Calculated properties

Task: estimate the DD-PBE0 on HSE06 geometries result for the complex formed by Ca on the Al site and Ca on the Al site in sapphire (Al₂O₃) (charge -1, spin 1/2, about C1 symmetry, nucleus: Al with 6 O at 1.85 to 1.98 Å, 2.76 Å from the atom with the most spin) (remark: the isotropic part lacks core polarization).
Answer: isotropic component of the aluminum-27 hyperfine interaction -11.4 MHz and axial part b of the aluminum-27 hyperfine interaction (A∥ = A_iso + 2b) 0.70 MHz